Calculated properties

Compound & System & Theory & Remark & E$_{ad}$ (negative values indicate attraction to the surface) [eV] \\
\hline
acetic acid adsorbed on amorphous SiO2 with 4.1 F per nm² & coverage 0.69 per nm², intact & rev-vdW-DF2//r²SCAN+rVV10 & not checked against measurements; one small patch, and a learned potential made the glass; the surface is metastable, as it has a lower form & -0.51 \\